First-principles data

r²SCAN run on hexagonal BaAl₂O₄ (barium aluminate) (space group No. 190) finished: heat of formation = -3.33 eV/atom; vs experiment: BaAl2O4 (hexagonal, P63): formation enthalpy -2324.2 kJ/mol (298 K)
PBE run on tetragonal SnHgAg₂S₄ (space group No. 121) finished: heat of formation = -0.23 eV/atom
r²SCAN run on monoclinic KBS₃ (space group No. 14) finished: heat of formation = -0.82 eV/atom
r²SCAN+U run on tetragonal V₂Rb₇Cl₄F₇ (space group No. 139) finished: heat of formation = -2.67 eV/atom
r²SCAN run on monoclinic Mn₂NaHO₂ (space group No. 9) finished: heat of formation = -1.37 eV/atom
r²SCAN run on B2AsN (space group I-42d) finished: heat of formation = -0.15 eV/atom
r²SCAN run on monoclinic CrFe₂CuS₅ (space group No. 6) finished: heat of formation = -0.62 eV/atom
r²SCAN run on cubic CeRb₃F₆ (space group No. 225) finished: heat of formation = -3.42 eV/atom